At the r²SCAN+D4 level, TeCl (R-3m) shows a wavenumber of the softest optical phonon of -81 cm-1 and a highest zone-centre vibrational frequency including the LO shift of 240 cm-1.
According to r²SCAN+rVV10, anatase-type SnO2 (I41/amd) has a wavenumber of the softest optical phonon of 154 cm-1, a highest zone-centre vibrational frequency including the LO shift of 760 cm-1 and a summed width of the hyperbolic frequency windows of 327 cm-1.
According to r²SCAN+rVV10, NaYSe2 (R-3m) has a wavenumber of the softest optical phonon of 128 cm-1, a highest zone-centre vibrational frequency including the LO shift of 244 cm-1 and a frequency ω for in-phase motion of sodium and its periodic copies of 152 cm-1.
According to r²SCAN+rVV10, Mo2O6·H2O (Cmc2_1) has a wavenumber of the softest optical phonon of 27 cm-1 and a highest zone-centre vibrational frequency including the LO shift of 3547 cm-1.